Calculated properties

HSE06 on r²SCAN geometries run on amorphous Ga-Zn oxide (Ga:Zn = 1:1), O atom (bonded to 2 Ga and 1 Zn at 1.84 to 2.03 Å), defect-free, quenched sample 8 (remark: such values missed their lab check; a learned potential made the glass) finished: quadrupole coupling C_Q of ¹⁷O = 5.65 MHz
r²SCAN+rVV10 run on amorphous InGaZnO4 with no adsorbates or capping groups, etch step *InCl + HCl(g) → *InCl-Cl + H (on 1 O) (HCl splitting its H-Cl bond; once the site has reacted with 1 HCl), site with four In–O bonds (1.96, 2.01, 2.13, 2.22 Å) on one In in the starting structure, 1.16 nm² per cell (remark: one patch of a glass that a learned potential made; the reference surface relaxed to a lower form; the site starts with other ligands than the equation's) finished: highest occupied level of the slab (before the step, relative to vacuum) = -6.98 eV, lowest unoccupied level of the slab (before the step, relative to vacuum) = -5.25 eV, change in the cell's outward dipole (with the products adsorbed, from the surface before the step) = 0.06 e Å
DD-PBE0 on HSE06 geometries run on m-O2Zr, complex of a N dopant on an O site and a Ti dopant on a Zr site, charge +2, spin 1/2, on the O site with 3 Zr at a mean 2.09 Å, about C1 symmetry, nucleus: Zr with 7 O at 2.07 to 2.28 Å, 3.12 Å from the atom with the most spin (remark: hardly checked against measurements for such a metal; the isotropic part is numerically unsure by about 3 MHz; the isotropic part lacks core polarization) finished: isotropic ⁹¹Zr hyperfine coupling a = -14.2 MHz
rev-vdW-DF2 run on (2×1) reconstruction of clean Si(001), band of the symmetric stretch of H bonded to Ge and Si (one mode per cell) at the reacting site after the step Ge2H6(g) → Ge2H5* + H* (at the two atoms of one dimer (bare Si and bare Ge)), A_cell = 2.4 nm² (remark: the product may have lower forms) finished: harmonic wavenumber = 880 cm-1
TASK on r²SCAN geometries run on heavily tin-doped AlN (P63mc, 2.78% of the aluminum replaced, 1.3×10²¹ dopant atoms/cm³), periodic dopants in charge state q = 0, undoped lattice parameters from r2SCAN, w/o SOC (remark: not checked against measurements) finished: shift of the valence band edge on doping (aligned at the host's cores) = -0.006 eV, spectral weight kept by the valence band edge = 91 %, share of the valence band edge on Sn = 1.2 %, spin splitting of the valence band edge (minority minus majority) = 0.051 eV
DFT (PBEsol) run on a single Ni adatom on Nb(110) (remark: the same calculation in r2SCAN+rVV10 missed its lab check on barriers) finished: hopping diffusion barrier in the easiest direction = 0.413 eV
RPBE//r²SCAN+rVV10 run on initially bare α-MoO3(010), after adsorbing 7.0 HF per nm², removal of one surface atom as H2O(g), 1.29 nm² cell (remark: not checked against measurements; a rebuilt layer, which a real surface needn't reach; an upper bound; the slab may be too thin) finished: removal energy (at the easiest site found, with any ligands taken from the surface) = 0.63 eV
harmonic transition-state theory on RPBE//rev-vdW-DF2 run on reaction Al(C2H5)2(Cp)* → Al(C2H5)(Cp)* + C2H5* on Al/Cu-terminated η2-CuAl(001) (axes b < c < a) finished: log10 of the backward rate constant in s⁻¹ (300 °C, per site at unit coverages) = 7.8, log10 of the reaction probability per collision from the gas (300 °C) = -8.4
HSE06 hybrid DFT run on nitrogen dangling bond with two Si back-bond neighbors near the interface between nitrided SiO2 and Si(110), 0.3 Å into the amorphous SiO2 from interface 2, total charge 0, reaction: N-H + H′2 → N-H′ + HH′ (remark: one path at one site in one model; this method missed its lab check) finished: energy of the initial state relative to the neutral passivated site alone and H2 in the gas = 0.35 eV, energy of the transition state relative to the neutral passivated site alone and H2 in the gas = 3.56 eV, energy of the final state relative to the neutral passivated site alone and H2 in the gas = 0.35 eV
r²SCAN on HSE06 geometries run on zircon-type HfO4Si, complex of Si on the Hf site and an Y dopant on a Hf site, charge -2, spin 1/2, about C1 symmetry, nucleus: Si with 3 O at 1.70 to 1.75 Å, part of the defect and with the most spin (remark: the isotropic part lacks core polarization) finished: isotropic ²⁹Si hyperfine coupling a = -2439 MHz, axial ²⁹Si hyperfine coupling b (A∥ = a + 2b) = -53.3 MHz
rev-vdW-DF2 run on the reaction Si2H6* → SiH3SiH2* + H* on Si-terminated Mo3Si(110) precovered with 3.7 N(CH3)2 per nm², 1.35 nm² cell (remark: this method missed its lab check on clean surfaces' barriers; the layer rearranges into a higher form than its reference, and a lower one may exist; an adsorbate has partly split; the saddle has no imaginary mode on a rigid slab; the search may have missed a lower arrangement of the layer) finished: reverse activation barrier from the separately adsorbed products = 0.47 eV
r2SCAN meta-GGA run on 2H-AlN, complex of a B dopant on an Al site and a Si dopant on an Al site, charge -1, C1 symmetry, local vibrational mode: the 3rd highest of 4, mostly of atoms other than the defect's Si and B, in a phonon gap finished: share of the mode's kinetic energy (on an N 1.79 Å from the defect's Si, the higher in share of 2 such) = 0.16, share of the mode's kinetic energy (on an N 1.79 Å from the defect's Si, the lower in share of 2 such) = 0.14, share of the mode's kinetic energy (on an N 1.78 Å from the defect's Si) = 0.10, share of the mode's kinetic energy (on the defect's B) = 0.03
optB88-vdW//rev-vdW-DF2 run on reaction Ru(C2H5)Cp(CO)2* + H* → Ru(C2H5)(CO)2* + CpH* on Ru(10-11) (remark: the same calculation in rev-vdW-DF2 missed its lab check; the saddle is only one stage's, and another may be higher; DFT didn't follow the whole path) finished: activation barrier from the separately adsorbed reactants = 0.89 eV
PBEsol on HSE06 geometries run on amorphous Al2O3 on amorphous InGaZn4O7, O vacancy (charge 0; 1.4 Å into the amorphous InGaZn4O7 from the interface; nearest its centre are Zn at 1.7 Å, Zn at 1.8 Å and In at 2.2 Å) in a stack (remark: atoms' shifts narrowly missed their lab check; one small model of the interface) finished: initial-state Zn 2p binding-energy shift caused by the defect (one atom 1.7 Å from the defect's centre) = 0.64 eV, initial-state Zn 2p binding-energy shift caused by the defect (one atom 1.8 Å from the defect's centre) = 0.47 eV, initial-state In 3d binding-energy shift caused by the defect (one atom 2.2 Å from the defect's centre) = 0.21 eV, initial-state In 3d binding-energy shift caused by the defect (one atom 2.3 Å from the defect's centre) = 0.26 eV, initial-state O 1s binding-energy shift caused by the defect (one atom 2.4 Å from the defect's centre) = 0.24 eV, initial-state O 1s binding-energy shift caused by the defect (one atom 2.8 Å from the defect's centre) = 0.02 eV
HSE06-D3(BJ)//r²SCAN+rVV10 with a CCSD(T) cluster correction run on NH2/NH-terminated a-Si3N4 (4.3 NH2 nm⁻², 4.3 NH nm⁻²), etch step (*N)SiF3 + HF(g) + H2O(g) → *NH + H2O(g) + SiF4(g) (HF breaking the last Si-N back bond, with H2O as the proton's relay; once the site has reacted with 2 HF; the site also has a dative bond to *NH2), initial coordination shell of Si: three F at 1.61, 1.61 and 1.63 Å, two N at 1.72 and 2.15 Å, rupture of the 1.72 Å bond, supercell area 1.16 nm² (remark: r2SCAN+rVV10 missed its lab check on barriers; a higher saddle may lie on the way; its edge-sharing tetrahedra may be unusually reactive; one patch of a glass that a learned potential made; one site of one small amorphous model; the surface is metastable, as it has a lower form) finished: activation barrier (from the adsorbed state) = 1.76 eV
harmonic transition-state theory on RPBE//rev-vdW-DF2 run on SiCl4* → SiCl3* + Cl* on Co/Si-terminated CoSi(100) with 3.2 Me-amd per nm², 1.56 nm² cell, Me-amd: N,N'-dimethylacetamidinate (remark: the layer has a lower arrangement that the search missed; the barrier may be too low, as DFT didn't follow the whole path; a lower path may have been missed; may be too fast, as any rise to the separated fragments isn't counted) finished: log10 of the forward rate constant in s⁻¹ (200 °C) = -3.7, log10 of the forward rate constant in s⁻¹ (300 °C) = -0.8, log10 of the forward rate constant in s⁻¹ (400 °C) = 1.2
r²SCAN+rVV10 run on Ge(111) with one H on each top Ge atom, etch step (*Ge)3GeBr + Br(g) → (*Ge)2GeBr2 + *Ge• (Br• breaking the Ge-Ge back bond), A = 1.25 nm² per surface cell (remark: not checked against measurements; its electronic state is in doubt; without the halogen atom's spin-orbit coupling) finished: reaction energy (from the separated reactants to the product) = -0.65 eV
rev-vdW-DF2 run on surface-hydroxylated α-Al2O3(0001) with bridge-bonded OH at an areal density of 15.3 nm⁻², band of the symmetric Ru-C stretch of C bonded to O and Ru (mixed with the skeletal bend at C bonded to O and Ru; one mode per cell) at the reacting site after the step Ru(chd)(CO)3 → Ru(chd)(CO)2* + CO (chd = 1,3-cyclohexadiene), A_cell = 1.4 nm² (remark: such values missed their lab check in r2SCAN+rVV10; the product may have lower forms) finished: harmonic wavenumber = 475 cm-1
PBEsol ΔSCF on r²SCAN geometries run on 2H-WSe2 [P63/mmc], P on Se's site next to Re on W's site, 2H polytype, at the measured lattice, charge 0, atom: P with 1 Re at 2.42 Å and 2 W at 2.43 Å, part of the defect (remark: such values missed their lab check, which had only other elements) finished: core-level P 2p binding-energy shift (relative to P on Se's site at charge -1) = 0.62 eV
rev-vdW-DF2 run on bare (110) surface of RuAl, ordered monolayer of the carboxylic acid C11H5F17O2 (R-COOH → RCOO* + ½ H2, R = 1H,1H,2H,2H-perfluorodecyl), areal density 3.19 nm⁻², 2-molecule supercell (remark: this kind of calculation missed its lab check; r2SCAN+rVV10's magnetism here may be an artefact) finished: monolayer thickness (from the uncoated surface's top atom to the molecules', not counting H) = 14.7 Å
PBEsol on HSE06 geometries run on pseudomorphic Al0.25Ga0.75As/GaAs(001), interstitial H (charge +1; 5.6 Å into the Al0.25Ga0.75As from the interface; nearest its centre are H at 0.0 Å, As at 1.5 Å and Ga at 1.9 Å) in a stack (remark: atoms' shifts narrowly missed their lab check; one small model of the interface; the alloy is an ordered stand-in) finished: initial-state As 3d binding-energy shift caused by the defect (one atom 1.5 Å from the defect's centre) = 0.70 eV, initial-state Ga 2p binding-energy shift caused by the defect (one atom 1.9 Å from the defect's centre) = 0.69 eV, initial-state Ga 2p binding-energy shift caused by the defect (one atom 3.1 Å from the defect's centre) = 0.27 eV, initial-state Ga 2p binding-energy shift caused by the defect (one atom 3.2 Å from the defect's centre) = 0.28 eV, initial-state Al 2p binding-energy shift caused by the defect (one atom 3.2 Å from the defect's centre) = 0.25 eV, initial-state As 3d binding-energy shift caused by the defect (mean over 2 atoms 3.2 Å from the defect's centre) = 0.35 eV
r2SCAN meta-GGA run on Os [P6_3/mmc, #194], Ga in solid solution (remark: this method missed its lab check on differences between solutes) finished: equilibrium activation energy of diffusion by vacancies, from its most stable site = 5.79 eV
r²SCAN ΔSCF run on m-HfO2, complex of a C dopant on an O site and a W dopant on a Hf site, charge +2, on the O site with 3 Hf at 2.04 to 2.14 Å, atom: O with 1 C at 1.48 Å, 1 W at 2.14 Å and 2 Hf at 2.23 to 2.24 Å, 1.5 Å from the defect (remark: such values missed their lab check) finished: core-level O 1s binding-energy shift (relative to the same site in the perfect crystal) = 2.61 eV, core-level O 1s binding-energy shift (relative to the mean over O's sites in the perfect crystal) = 2.37 eV, initial-state part of the O 1s shift (relative to the same site in the perfect crystal) = 2.78 eV, final-state (screening) part of the O 1s shift (relative to the same site in the perfect crystal) = -0.17 eV
LAK on r²SCAN geometries run on rutile GeO2 (P42/mnm) doped with Ti on 2.08% of the Ge sites (7.5×10²⁰ cm⁻³), periodic dopants in charge state q = 0, undoped lattice parameters from r2SCAN, w/o SOC (remark: not checked against measurements) finished: calculated mean energy of the impurity band in the gap (above the valence band edge) = 2.90 eV, calculated bottom of the impurity band in the gap (above the valence band edge) = 2.90 eV, calculated top of the impurity band in the gap (above the valence band edge) = 2.90 eV, filling of the impurity band in the gap = 0.0 %, share on Ti of the impurity band in the gap = 86 %, share on Ti's neighbors of the impurity band in the gap = 2 %